{"formula": "cubic elpasolite Cs2NaFeF6", "xc": "BLYP", "remark": "without LO-TO splitting", "highest Γ-point phonon frequency [cm^-1]": 457}